Calculations on a silicon interstitial defect in beta-Ga2O3 (charge state +4, free-carrier scattering neglected, defect concentration 1 × 10²⁰ cm⁻³, directionally averaged) with r2SCAN + T-matrix and Boltzmann transport (remark: this method missed its lab check on dopants that give free carriers; the defect's scattering is probably a little low; rough, as a distortion around the defect is nearly unstable) yield a lattice thermal conductivity at 300 K (with only the defect's force-constant change, as if it had no mass) of 9.38 W/(m K). With DFT-HSE06, we obtain for a carbon substitutional on copper in cuprite Cu2O (using elemental reference phases for the atomic chemical potentials) (remark: not checked against measurements) a formation energy with Fermi level in mid gap of 3.25 eV, a most stable charge with Fermi level in mid gap of -1 e, a formation energy with Fermi level at valence band top (charge +2) of 3.54 eV, a formation energy with Fermi level at valence band top (charge +1) of 3.73 eV and a formation energy with Fermi level at valence band top (charge -1) of 4.26 eV. With one-shot HSE06 on r2SCAN+rVV10 orbitals and geometries, we obtain for a polar o-phase (Pca21) Hf0.5Zr0.5O2 (111) film with 6 layers of metal ions and vacuum on both sides (polar axis c, Hf and Zr in alternate planes, with 1 × (OH⁻ added on the positive face and H⁺ added on the negative face), doped with 1 Ge for Hf per 45 Å² cell, dopants in the outermost cation layer at the polarization's negative face) (remark: the same calculation in r2SCAN+rVV10 missed its lab check; includes a lasting rearrangement of the host) a segregation energy from the film's middle (negative if favorable) of -0.653 eV per Ge. With TASK, we obtain for interstitial C near the interface of nitrided SiO2 on 4H-SiC(11-20) (0.1 Å into the amorphous SiO2 from interface 2, bonded to 1 H + 1 N + 1 Si at charge +2, bonded to 1 O + 2 Si at charge -2) (remark: one site in one model; one charge is only metastable; the defect moves or rebonds away from this site; the same calculation in HSE06 missed its lab check) a transition level above valence band of 4H-SiC (+2/+1) of -0.14 eV and a transition level above valence band of 4H-SiC (+1/0) of -0.23 eV. With PBE0-D3(BJ)/SMD//B3LYP-D4, we obtain for the aqueous oxidation of the Si-C bond in Si(OH)F2-CH2SiH3, a cluster model of SiC or SiCO, by H2SO5 (extra explicit H2O: 3, etchant: 1 M and preassociated, oxidation: multistep) (remark: this method missed its lab check; in ωB97M-V/SMD it lies below a neighboring minimum, so is no barrier from that side) a Gibbs energy of the first transition state relative to the separated reactants (Si-O forms and H transfer, 25 °C) of 65.1 kJ/mol. With r2SCAN ΔSCF on r2SCAN+rVV10 geometries, we obtain for an F atom (in F6W; bonded to W; one of 4 alike) of reacted WF6 (turned into F6OW (with O from the slab, on Al)) on AlN(10-10) with one OH on each surface Al atom and one H on each surface N atom (coverage = 1.08/nm2) (remark: its lab check passed, but had no case like this; the surface is metastable, as it has a lower form; other products may be lower) a core-level F 1s binding energy (from the vacuum level of the adsorbate-free surface, calibrated to one measured line) of 690.43 eV. Calculations on CH2CNH* → CH2CN* + H* on η2-CuAl(001) (Al/Cu-terminated, axis convention b < c < a) with RPBE//rev-vdW-DF2 yield an activation barrier from the adsorbed reactant of 1.60 eV and an energy of the transition state relative to the gas-phase reactant of -0.41 eV. Calculations on interstitial Br in TiAlN2 (space group I41/amd) (Br takes a site of N and pushes that atom out, under 1 bar of Br2, if no compound forms) with PBEsol on rescaled r2SCAN geometries (remark: not checked against measurements; the small cell strains the interstitial, raising its energy) yield a log10 of the solubility in Br atoms per host atom (100 °C) of -131.5, a log10 of the solubility in Br atoms per host atom (400 °C) of -75.1 and a log10 of the solubility in Br atoms per host atom (800 °C) of -48.9. Calculations on polar orthorhombic (Pca21) ZrO2 with Ge on 6.25% of the cation sites and Ce on 6.25% of the cation sites (unstressed, one Zr28Ge2Ce2O64 special quasi-random structure, single-domain, long axis labelled 1, positive 3 along the polarization relative to the fluorite parent phase) with DFT-HSE06 (remark: not checked against measurements; the polar phase is strongly distorted) yield a piezoelectric constant e33 of -2.35 C/m², a piezoelectric constant e31 of -1.99 C/m², a piezoelectric constant e32 of -3.07 C/m², a piezoelectric constant e15 of -0.88 C/m² and a piezoelectric constant e24 of 1.26 C/m². Calculations on one impact of a neutral 35 eV Ar atom on Si0.5Ge0.5(100)-2×1 passivated with one chlorine atom per dimer atom (perpendicular incidence, target point 0.1 Å from the highest Si, line 0.64 Å from Cl lying 1.9 Å above the top and 0.10 Å from Si lying at the top, substrate at 0 K, depth zero at the host's highest atom and negative above it) with r2SCAN molecular dynamics (remark: one trajectory, not a mean) yield a distance from the projectile to its nearest atom (at 1 fs) of 3.68 Å, a distance from the projectile to its nearest atom (at 6 fs) of 3.04 Å, a distance from the projectile to its nearest atom (at 11 fs) of 2.42 Å, a distance from the projectile to its nearest atom (at 16.2 fs) of 1.84 Å, a distance from the projectile to its nearest atom (at 22.6 fs) of 1.56 Å and a distance from the projectile to its nearest atom (at 24.4 fs) of 1.61 Å. With DFT-r2SCAN, we obtain for an iodine substitutional on arsenic in cubic BAs a Bader charge of the I atom (defect charge +2) of -0.09 e and a Bader charge of the I atom (defect charge +1) of -0.01 e. Calculations on an O atom (bonded to 2 In and 2 Zn; to 3 In and 1 Zn without the defect; 3.28 Å from the defect) at an O vacancy (charge 0; the missing O was bonded to 1 In and 3 Zn; nearest metals Zn at 1.6 Å, Zn at 1.8 Å, Zn at 1.8 Å, In at 2.6 Å and Zn at 3.1 Å) in a-In-Zn-O (cation ratio In:Zn = 1:3) with DFT-r2SCAN (remark: such values missed their lab check; a learned potential made the glass; the sign means little, as η is near 1) yield a quadrupole coupling C_Q of ¹⁷O of -2.73 MHz and a field-gradient asymmetry η of 0.90.